- Mg2CdO3 (space group Immm), +3% biaxial strain in the (001) plane, other dimensions held: DFT (PBEsol) effective mass of electrons 0.23 m0
- rhombohedral ScInO3 (space group R32, No. 155): DFT (PBEsol) effective mass of electrons 0.34 m0
- tetragonal Cs2TaNbO6 (space group P4/mmm, No. 123): r2SCAN+rVV10 effective mass of electrons 0.44 m0
- orthorhombic LuAlZrO5 (space group Amm2, No. 38), at 6 GPa: WC effective mass of electrons 0.67 m0
- monoclinic Li2GaAlO4 (space group C2/m, No. 12): DFT (PBE) effective mass of electrons 0.46 m0
- Hf2S3Se (space group Cm): PBE+D3(BJ) (remark: doubtful: the gap is so narrow that the bands may be inverted) effective mass of electrons 1.96 m0
- monoclinic NaAgLi2H8N4 (space group C2, No. 5), +2.4% uniaxial strain along [001]: DFT (PBEsol) effective mass of electrons 0.56 m0
- orthorhombic silica (space group Ima2, No. 46), -0.8% biaxial strain in the (001) plane: DFT (PBE) effective mass of electrons 1.29 m0; vs experiment: SiO2 (amorphous): electron mass = 0.5 m_e (film, tunnelling effective mass, thermally grown thin oxide, Fowler-Nordheim tunnelling)